Computed values

hexagonal BaAlBO3F2 (space group P-62c, No. 190), -0.5% biaxial strain in the (0001) plane; PET-OMAD-S (machine-learned potential); strain energy per atom 0.355 meV per atom; mean in-plane stress (negative in compression) -0.980 GPa